Computed values

fluorinated m-HfO2(-111) slab with 18.3 F atoms per nm² of surface, F atom (bonded to B, and to Hf of the surface) of intact adsorbed BF3, coverage 0.76 × 10¹⁴ cm⁻² / PBEsol ΔSCF on r²SCAN+rVV10 geometries (remark: not checked against measurements; the surface is metastable, as it has a lower form; a bond of the surface opens) / F 1s BE shift (reference: F attached to B in BF3 vapor) -1.55 eV